Computed values

ScZr₂Ge₆ (P6/mmm) by DFT (PBEsol) -> electronic density of states near the Fermi level (within about 0.2 eV) 0.546 states/eV per atom
MgHfPd₂ (Cmmm) by PBEsol+DMFT -> largest lasting magnetic moment of any d shell in the paramagnetic regime 0.015 μ_B, highest instantaneous on-site magnetic moment of the d electrons 0.705 μ_B, m*/m_band 1.008